When Cs3ScTe6U2 in No. 12 is calculated with r2SCAN+rVV10, the other spins edge below the valence band top is 1.35 eV and the other spins edge above the conduction band bottom is 0.24 eV. We ran r2SCAN+U on Mo4Na4O16Pu in No. 88 and found that its other spins edge below the valence band top is 0.18 eV and its other spins edge above the conduction band bottom is 0.93 eV.